DFT results

An isolated sheet of W3S5Se (uniaxial strain of +1.5% parallel to the shortest primitive vector) was studied in r2SCAN (remark: doubtful), where its EA equals 3.89 eV.
Within LDA, an isolated sheet of Zr2SnPtSe8 (+1.6% uniaxial strain along the shortest lattice vector, other dimensions fixed) is found to have an EA of 5.41 eV.
An isolated sheet of MoO2Br2 (biaxially strained in plane by +1%) was studied in HSE06@PBE, where its EA equals 4.93 eV.
Within PBE, a sheet of Ga4Te2SeS (-1% uniaxial strain along a shortest lattice vector) (remark: doubtful) is found to have an EA of 3.90 eV.
An isolated sheet of TeMoO6 was studied in r2SCAN+SOC (remark: doubtful), where its EA equals 7.67 eV.
An isolated sheet of ordered GaSe0.5S0.5 (biaxially strained in plane by +3%) was studied in PBE+D3(BJ) (remark: doubtful), where its EA equals 4.18 eV.
Within PBEsol+U, an isolated sheet of CdMnCl4 is found to have an EA of 3.77 eV.
An isolated sheet of MoO3 (biaxially strained in plane by +2.4%) was studied in revTPSS, where its EA equals 6.34 eV.
An isolated sheet of SnPtSe4 was studied in PBE, where its EA equals 4.64 eV.
Within PBE0@PBE, a sheet of InTe (-1% biaxial strain in its plane) is found to have an EA of 3.37 eV.
Within PBE, an isolated sheet of ordered InSe0.75S0.25 (biaxially strained in plane by +4%) (remark: doubtful) is found to have an EA of 4.97 eV.
An isolated sheet of WS2 was studied in PBE, where its EA equals 3.87 eV.